Computed values

DFT (PBEsol) gives an isolated Mg adatom at the A step of stepped Pd(111) (square microfacet) a minimum Pd distance at the step's foot of 2.59 Å, a Bader charge at the step's foot of 1.41 e and a size of the Hirshfeld local spin moment at the step foot of 0.00 Bohr magnetons.